According to PET-OMAD-S (machine-learned potential), a neutral In interstitial in Cu2InGaTe4 (I-4) (32-atom cell, from the pure elements) has a defect formation energy of 1.23 eV.

At the PET-OMat-S+D3(BJ) (machine-learned potential) level, a neutral tellurium-on-zinc antisite defect (Te_Zn) (site 4 of 6) in Zn6S4SeTe (P3m1, No. 156) (36-atom cell, chemical potentials of the pure elements) shows a defect formation energy of 3.39 eV.

According to DFT-PBE, a neutral arsenic-on-phosphorus antisite defect (As_P) in CuPt-ordered In2PAs (28-atom cell, chemical potentials of the pure elements) has a defect formation energy of 0.00 eV.

At the DFT-PBE level, a neutral In-on-Al antisite (site 1 of 2) in ScInAl2N4 (P2/m) (32-atom cell, from the pure elements) shows a defect formation energy of 3.96 eV.

At the PBE+D3 level, a neutral S interstitial in Cd2MgZnS3Te (Pm) (32-atom cell, from the pure elements) (remark: doubtful: it includes the strain energy of another functional's geometry) shows a defect formation energy of 1.32 eV.

According to r²SCAN+D3(BJ)-ATM, a neutral cadmium-on-magnesium antisite defect (Cd_Mg) in Cd2Mg2SeTe3 (Pmmm, No. 47) (32-atom cell, chemical potentials of the pure elements) (remark: doubtful: it includes the strain energy of another functional's geometry) has a defect formation energy of 1.27 eV.

At the DFT-PBEsol level, a neutral germanium-on-silicon antisite defect (Ge_Si) (site 2 of 2) in GeSi5N8 (I-4, No. 82) (28-atom cell, chemical potentials of the pure elements) (remark: doubtful: it includes the strain energy of another functional's geometry) shows a defect formation energy of 2.39 eV.

At the DFT-PBEsol level, a neutral missing aluminum atom (v_Al) in Al2Cu3Ni3 (P-4m2, No. 115) (32-atom cell, chemical potentials of the pure elements) shows a defect formation energy of 3.04 eV.

According to DFT-PBEsol, a neutral missing germanium atom (v_Ge) (next to 1 Ge and 3 Si) in SiGe (R3m, No. 160) (in the germanium-rich limit, using a cell of 32 atoms) (remark: doubtful: it includes the strain energy of another functional's geometry) has a defect formation energy of 3.15 eV.

According to DFT-PBEsol, a neutral O vacancy (4-fold site) in γ-HMnO2 (P21/c) (32-atom cell, from the pure elements) has a defect formation energy of 4.04 eV.

According to MACE-MPA-0 (machine-learned potential), a neutral monovacancy (v_Rb) in Rb (elemental rubidium) (Im-3m, No. 229) (32-atom cell, chemical potentials of the pure elements) has a defect formation energy of 0.18 eV. In the lab, Rb (Im-3m) shows a vacancy formation energy of 0.27 eV.

At the DFT-PBEsol level, a neutral missing indium atom (v_In) (next to 4 As) in GaIn3PAs3 (Pmm2, No. 25) (32-atom cell, chemical potentials of the pure elements) shows a defect formation energy of 3.18 eV.